First-principles data

When a copper-on-zinc substitution paired with a sulfur-on-oxygen substitution in B4 zinc oxide (charge +2, spin 1/2, about C1 symmetry, nucleus: Cu with 2 O at 1.82 Å, 1 S at 2.18 Å and 2 Zn at 2.59 to 2.72 Å, part of the defect and with the most spin) is calculated with HSE, the net spin within the atom's Voronoi cell is 0.565 electrons, the s contribution to the site's PAW-sphere spin magnetisation is 0.007 electrons, the p-projected spin magnetization within the atom's PAW sphere is 0.009 electrons and the d-projected spin magnetization within the atom's PAW sphere is 0.541 electrons. When an O atom (bonded to 1 In, 1 Ga and 2 Zn; 2.85 Å from the defect) at an O vacancy holding one H (charge +1; as H on metal; the missing O was bonded to 2 In and 1 Ga; nearest metals In at 1.9 Å, In at 2.1 Å, Ga at 2.8 Å, Zn at 3.3 Å and Ga at 3.4 Å) in amorphous In-Ga-Zn oxide (In:Ga:Zn = 1:3:2) is calculated with r²SCAN (remark: such values missed their lab check; a learned potential made the glass), the C_Q (e²qQ/h) of ¹⁷O is -2.11 MHz and the ηQ is 0.69. We ran r²SCAN on Zn2SnO4 (P4122) with 3.12% of the Zn atoms replaced by Sb (7.7×10²⁰ cm⁻³) (periodically repeated neutral dopants, site with 4 O neighbors and point symmetry 2, r2SCAN lattice constants of the pristine host, no SOC) (remark: not checked against measurements) and found that its calculated center of gravity of the in-gap impurity band relative to the valence-band maximum is 0.96 eV, its calculated E_bottom(in-gap impurity band) − EV is 0.71 eV, its calculated upper edge of the in-gap impurity band relative to the VBM is 1.02 eV, its filling factor of the impurity band within the energy gap is 100 %, its projection of the in-gap impurity band onto the Sb atom is 27 % and its weight of the in-gap impurity band on the neighbors of Sb is 47 %. When a near-interface Ga dangling bond backed by three As, Al2O3 on In0.5Ga0.5As(110) (1.2 Å into the In0.5Ga0.5As from interface 1, the upper (110) face of In0.5Ga0.5As against Al2O3, total charge 0, reaction: Ga-H + H2O → Ga-OH + H2) is calculated with r2SCAN+rVV10 (remark: one path at one site in one model; the products have a lower arrangement; not checked against measurements), the E_final − [E(isolated neutral passivated site) + E(H2O, gas)] is -0.82 eV. We ran rev-vdW-DF2 on a 5-atom Pd cluster on α-cristobalite SiO2(101) with 4.9 F per nm² (lowest form found, unreacted with the surface) (remark: the same calculation in r2SCAN+rVV10 missed its lab check) and found that its energy per atom relative to the bulk metal is 2.07 eV and its Eb = (E_slab + n E_atom − E_cluster/slab)/n is 1.95 eV. When an O atom (bonded to 1 Ga and 3 Zn; 2.61 Å from the defect) at interstitial H (charge +1; as a hydroxyl; nearest metals Zn at 2.4 Å, In at 2.7 Å, In at 2.7 Å, In at 2.8 Å and Zn at 2.9 Å) in amorphous In-Ga-Zn oxide (In:Ga:Zn = 2:1:2) is calculated with HSE06 on r2SCAN geometries (remark: such values missed their lab check; a learned potential made the glass; the sign means little, as η is near 1), the C_Q (e²qQ/h) of ¹⁷O is 2.04 MHz. When the cleavage of the Si–N bond in the silicon nitride model cluster Si(NHSiH3)(NH2)2-NH2 by aqueous OH⁻ in the presence of N(CH3)4⁺ (extra explicit H2O: 3, etchant: 1 mol/L, preassociated, mechanism: associative) is calculated with r2SCAN-D4/SMD//B3LYP-D4 (remark: this method missed its lab check; in ωB97M-V/SMD it lies below a neighboring minimum, so is no barrier from that side), the ΔG of TS2 vs. separated reactants (H transfer, 25 °C) is 24.2 kJ mol⁻¹ and the ΔG(separated reactants → Si-N cleavage TS3) at 25 °C is 16.6 kJ mol⁻¹. We ran HSE on Os on Hf's site in monoclinic HfO2 (P21/c) (charge +1, spin 3/2, about C1 symmetry, nucleus: Os with 6 O at 1.89 to 2.05 Å, part of the defect and with the most spin) (remark: transition-metal guests' couplings missed their lab check; much of the isotropic part may be the PAW potential's error; the PAW potential made test molecules' isotropic parts too large; the orbital term is left out, and may be large; the isotropic part lacks core polarization; in a test radical the isotropic part was over 25% off the all-electron value) and found that its isotropic hyperfine parameter a of ¹⁸⁹Os is -305 MHz. We ran HSE06 on r2SCAN geometries on an O atom (bonded to 1 In, 1 Ga and 1 Zn; 3.99 Å from the defect) at interstitial H (charge +1; as a hydroxyl; nearest metals In at 2.5 Å, Ga at 2.6 Å, In at 2.7 Å, In at 2.7 Å and In at 2.7 Å) in amorphous indium gallium zinc oxide with an atomic ratio of In:Ga:Zn = 3:1:1 (remark: such values missed their lab check; a learned potential made the glass) and found that its C_Q (e²qQ/h) of ¹⁷O is 5.33 MHz. We ran r²SCAN on polar orthorhombic (Pca21) ZrO2 with Mg on 3.12% of the cation sites and Ta on 6.25% of the cation sites (stress-free, one quasi-random Zr29Ta2MgO64 cell, uniform polarization reversal through the tetragonal structure) (remark: not checked against measurements) and found that its polarization switching barrier is 37.4 meV per formula unit, its energy of the switched state referenced to the as-built state, dopants staying on the same sites is -0.9 meV per formula unit and its half the switched polarization along c is 51.2 μC cm⁻². We ran GGA-PBEsol on B diffusion in bulk Rh (remark: the same calculation in r2SCAN missed its lab check) and found that its overall diffusion activation energy (migration plus any defect formation) is 2.31 eV. We ran RPBE on r2SCAN geometries on Sb on Al's site in AuAl2 (Fm-3m) (rich limits set by the pure elements or spontaneous vacancies, ignoring other compounds) (remark: not checked against measurements) and found that its solution energy of Sb under Au-rich conditions, relative to bulk Sb is 0.73 eV and its solution energy of Sb under Al-rich conditions, relative to bulk Sb is 1.36 eV. We ran HSE on a gallium-on-zirconium substitution paired with an oxygen vacancy in monoclinic zirconia (charge 0, spin 1/2, on the O site with 3 Zr at a mean 2.09 Å, about C1 symmetry, nucleus: Ga with 5 O at 1.91 to 2.10 Å, part of the defect, 4.29 Å from the atom with the most spin) (remark: this charge is never the stable one; the isotropic part lacks core polarization) and found that its principal value of A(⁶⁹Ga) closest to zero is 392 MHz, its gallium-69 hyperfine parameter along the principal axis of second-strongest coupling is 393 MHz and its principal value of A(⁶⁹Ga) with the greatest magnitude is 425 MHz. We ran GGA-PBEsol on the P21/c monoclinic phase of ZrO2 with Ge dopants on 3.12% of cation sites and Sn co-dopants on 3.12% (0 GPa, Zr30GeSnO64 quasirandom supercell, single configuration) (remark: not checked against measurements) and found that its orientationally averaged ε∞ is 5.28. We ran RPBE on N interstitial at the Σ5 (210)[001] symmetric tilt GB in fcc Cu (GB coverage: 1 N/(0.14 nm²), loading: tension along the GB normal, T: 0 K, lateral lattice: fixed, bicrystal: 30 sites, min. width: 3.6 Å, GB spacing: 12 Å) (remark: not checked against measurements) and found that its last normal stress before it first gives way is 6.6 GPa. We ran GGA-PBEsol on Mg-Ta co-doped h-BN-like AlN (25% Mg, 12.5% Ta of cation sites), constrained to be planar (lattice-matched in plane to wurtzite (0001), biaxially strained by -3%, one SQS supercell (Al30Mg12Ta6N48)) (remark: not checked against measurements) and found that its unit-cell dimension a is 3.130 Å and its unit-cell parameter c is 4.637 Å. We ran PBEsol ΔSCF on HSE06 geometries on an O atom (bonded to 3 Al at 1.73 to 1.95 Å; 3.0 Å from the defect's centre; 3.1 Å into the amorphous Al2O3 from the interface) at an O vacancy with added Cl (charge +1; 2.1 Å into the amorphous Al2O3 from the interface) in a stack of Al2O3 on InGaZnO4 (both amorphous) (remark: atoms' shifts narrowly missed their lab check; one small model of the interface; includes a wider rearrangement of the stack) and found that its O 1s XPS peak shift toward higher binding energy from the average position inside the amorphous Al2O3 before the defect is introduced is 0.49 eV, its O 1s initial-state shift with respect to the average binding energy in the interior of the amorphous Al2O3 without the defect is 0.45 eV and its core-hole relaxation contribution to the O 1s chemical shift vs. the defect-free a-Al2O3 interior average is 0.04 eV. We ran HSE06 on r2SCAN geometries on an In atom (neighbours O at 2.00, 2.04, 2.06 and 2.18 Å; nearest metal In at 3.30 Å; 2.56 Å from the defect) at interstitial H (charge +1; as a hydroxyl; nearest metals Zn at 2.4 Å, Zn at 2.4 Å, In at 2.6 Å, Ga at 2.7 Å and In at 2.9 Å) in amorphous indium gallium zinc oxide with an atomic ratio of In:Ga:Zn = 5:1:6 (remark: such values missed their lab check, which had only other elements; a learned potential made the glass) and found that its indium-115 quadrupolar coupling C_Q is 362 MHz and its ηQ is 0.68. We ran r2SCAN ΔSCF on r2SCAN+rVV10 geometries on a surface Ga atom (bonded to 3 As, and to O of the adsorbate; 0.6 Å below the adsorbate-free surface's top heavy atom) beside intact adsorbed iPrOH on bare In0.5Ga0.5As(110) (coverage 0.69 per nm²) (remark: its lab check passed, but had no case like this; the alloy is an ordered stand-in) and found that its Ga 2p3/2 core-level shift with respect to the substrate line is 0.11 eV, its initial-state term of ΔEB(Ga 2p3/2) relative to the substrate line is -0.22 eV and its final-state component of the Ga 2p3/2 CLS (referenced to the substrate line) is 0.33 eV. When the gas-phase NbBr5 + Si2Cl6 silylation product complex before separation into Nb(SiCl3)Br4 and SiBrCl3 (2S+1 = 1) is calculated with PW6B95-D3(BJ)//ωB97X-D3(BJ) (remark: not checked against measurements), the relative enthalpy ΔH at 298 K (isolated reactants taken as zero) is -20.6 kJ mol⁻¹. We ran HSE on a hafnium-on-aluminum substitution in wurtzite aluminum nitride (P63mc, No. 186) (charge 0, spin 1/2, about Cs symmetry, nucleus: N with 3 Al at 1.87 to 1.90 Å and 1 Hf at 2.12 Å, 2.12 Å from the atom with the most spin) and found that its p-projected spin magnetization within the atom's PAW sphere is 0.014 electrons. When the reaction La* + 3 Cl* + 2 PEt3(g) → La vacancy + LaCl3(PEt3)2(g) at a top La atom (originally bonded to 8 Cl) on LaCl3 (10-10) (1.96 nm^2 surface supercell) is calculated with rev-vdW-DF2//r2SCAN+rVV10 (remark: not checked against measurements), the overall reaction energy per atom removed is 2.30 eV. When AlCl2 on AlCl/Ir(111) at a precoverage of 4.8 AlCl/nm² (cell cross-section 1.03 nm^2) is calculated with r2SCAN+rVV10//rev-vdW-DF2 (remark: the same calculation in rev-vdW-DF2 missed its lab check on clean surfaces), the formation energy relative to Al(s), HCl(g) and H2(g) is -4.57 eV and the adsorption energy difference from the bare surface (positive if weaker) is -0.03 eV. When an In atom (bonded to 6 O at 2.11 to 2.44 Å) in amorphous In-Ga oxide (In:Ga = 1:1) (defect-free, quenched sample 7) is calculated with r²SCAN (remark: such values missed their lab check, which had only other elements; a learned potential made the glass), the indium-115 quadrupolar coupling C_Q is 212 MHz and the ηQ is 0.76.